Calculated properties

Compound	Space group	Case	measured	Method	Remark	Result
C3 Hf6 N2 O1(100)	C2/m, #12	6.8 Å thick	-	WC	-	density of states within about 0.2 eV of the Fermi energy 0.221 states/eV per atom
ordered Ga0.75Al0.25P0.75As0.25	Pmm2, #25	neutral gallium on the arsenic site (Ga_{As}) (next to 4 Al), pure-element reservoirs, 32-atom supercell	-	SevenNet-l3i5 (machine-learned potential)	-	defect formation enthalpy ΔHf 2.4 eV
C1 Si4	Imm2, #44	silicon-site bismuth (Bi_{Si}) (site 2 of 5), 1 out of 40	-	DFT (r2SCAN)	-	cell parameter a 3.544 Å; b-axis lattice constant 17.77 Å; length of lattice vector c 5.056 Å; avg. dopant–NN distance (2 neighbors) 2.275 Å; relative variation of the volume per atom 2.112 %
Al2 N8 Sn3 Zn3	P-4, #81	aluminum-site gallium (Ga_{Al}) (site 2 of 2), 1 out of 4	-	DFT (r2SCAN)	-	cell parameter a 4.676 Å; length of lattice vector c 9.324 Å; avg. dopant–NN distance (4 neighbors) 1.958 Å; relative variation of the volume per atom 0.560 %
K2CuIrH6	P-3m1	(11-20) surface, 11.3 Å film	-	vdW-DF3-opt1	-	computed Eg 1.4 eV
Mo1 N2 Nb1	Pmma, #51	neutral interstitial nitrogen (N_{i}), supercell size: 32 atoms	-	r2SCAN+SOC	-	density of states within about 0.4 eV of the Fermi energy 0.373 states/eV per atom
Mg1 Pb1 S2(100)	C2/m, #12	22.5 Å thick	-	hybrid DFT (HSE06)	-	computed Eg 1.9 eV
Al1 S2 Sn1	R-3m, #166	neutral sulfur on the aluminum site (S_{Al}), supercell size: 28 atoms	-	DFT-PBEsol	-	density of states within about 0.4 eV of the Fermi energy 0.157 states/eV per atom
ordered Sr2Sn0.5Si0.5O4	F222, #22	-	-	DFT (r2SCAN)	-	Hill shear modulus 29.13 GPa; Hill-averaged Young's modulus 78.30 GPa; ΔH_mix relative to Sr2SiO4 (Fddd) and Sr2SnO4 (Fddd) 23.86 meV per atom; ν_VRH 0.344; longitudinal sound speed in the polycrystalline material 5.221 km s⁻¹; vt (polycrystal) 2.547 km s⁻¹
Cu4 La5 Zn1	P4/mmm, #123	-	-	MACE-MPA-0 (machine-learned potential)	-	ΔHf -0.2 eV/atom
Cr1 Rh3(11-20)	P-6m2, #187	8.0 Å thick	-	HSE03	-	workfunction 4.3 eV
Mo3 V4	R-3m, #166	-	-	hybrid DFT (HSE06)	doubtful: it includes the strain energy of another functional's geometry	ΔHf -0.1 eV/atom
β-TiCu4(001)	-	6.4 Å thick	-	BEEF-vdW	-	workfunction 4.9 eV
barium oxide (BaO)	P63/mmc, #194	(10-10) surface plane, 3.9 Å thick	BaO (Fm-3m): ionisation energy 5 eV (photoemission threshold)	hybrid DFT (HSE06)	-	E_vac − E_VBM 3.7 eV
Mn2 O6 Zn1	P-31m, #162	-	-	vdW-DF-cx	-	computed Eg 0.0 eV
In2 Pd1 Pt1	P4/mmm, #123	-	-	SevenNet-l3i5 (machine-learned potential)	-	atomic volume 18 Å^3/atom
Ag2 Ga2 In1 Sn3	C222, #21	-	-	DFT (r2SCAN)	doubtful: the cell and its end members may not have kept one structure	ΔH_mix relative to Ag2In3Sn3 (C222) and Ag2Ga3Sn3 (C222) -1.772 meV per atom
Rb2ZrClBr5	I4mm	Se substituting for Cl, 1 in 4	-	DFT (LDA)	doubtful: it includes the strain energy of another functional's geometry	substitution energy 3.3 eV
Hf2TiN	Immm	(100) surface, 11.3 Å film	-	hybrid DFT (HSE06)	doubtful: it includes the strain energy of another functional's geometry	E_surf 2.6 J/m^2
Ce1 Ge1 Ti1(100)	I4/mmm, #139	4.0 Å thick	-	PBEsol+SOC	-	density of states within about 0.2 eV of the Fermi energy 3.609 states/eV per atom; largest local spin magnetic moment μ_spin 0.896 Bohr magnetons; maximum on-site orbital magnetic moment (absolute value) 0.647 Bohr magnetons
Rb1 Sc5 Se6 Te2	Cm, #8	-	-	SOGGA	-	harmonic mean of the directional hole effective masses 0.271 m_0
Ni8InSn2	Immm	neutral In-on-Sn antisite, 33-atom cell	-	DFT (r2SCAN)	-	average nearest-neighbor outward relaxation at the defect site 0.009 Å; maximum host-atom displacement Δr_max 0.049 Å
Co4 Ni1(100)	C2/m, #12	10.6 Å thick	-	PBEsol+SOC	-	computed Eg 0.0 eV
F2 O6 P2 Zr1	P-3, #147	neutral phosphorus vacancy (V_{P}), supercell size: 33 atoms	-	r2SCAN+D3(BJ)	-	average nearest-neighbor outward relaxation at the defect site -0.298 Å; maximum host-atom displacement Δr_max 1.016 Å